Calculated properties

- CoNi₂Ga [P4/mmm]: MACE-MPA-0 (machine-learned potential) C44 108.1 GPa, VRH Poisson's ratio 0.306, polycrystalline P-wave velocity 5.500 km s⁻¹, polycrystalline transverse sound velocity 2.908 km s⁻¹, Debye temperature ΘD from the average sound velocity 428.6 K